Computed values

| Compound | Symmetry | Case | Theory | D(E) averaged from about 0.4 eV below to about 0.4 eV above E_F [states/eV per atom] |
|---|---|---|---|---|
| Nb₄Ru | P1̄ | - | DFT-PBEsol | 0.790 |
| Pd₃Te₂ | R32 | neutral V_Pd center, 35-atom cell | DFT-PBEsol | 0.396 |
| β1-Cu₃Al | - | - | DFT-r2SCAN | 0.263 |
| Nb₈As₃P₅ | Cmm2 | neutral V_As center (site 1 of 2), 32-atom cell | DFT-HSE06 | 0.253 |
| Sr5Au2Ga | Fmmm | Cd substituting for Ga, 1 in 4 | DFT-r2SCAN | 0.728 |
| RuB | P6̄m2 | Pt_Ru center, 1 in 18 | DFT-r2SCAN | 0.292 |
| Ge₇Si₅C₄ | P1 | B_C center (site 1 of 4), 1 in 8 | GFN1-xTB (tight binding) | 0.181 |
| In₃AlN₂P₂ | Cm | - | TM | 0.076 |